Computed values

Formula	Symmetry	Case	Method	Result
(10$\bar{1}$0) NbTiC$_2$ surface	R$\bar{3}$m	3.6 Å film	PBE	work function 3.67 eV
TaTiSi$_4$	F222	point defect $\mathrm{Sc_{Ti}}$, 1 in 6	r2SCAN+D3(BJ)-ATM	density of states within about 0.4 eV of the Fermi level 0.248 states/eV per atom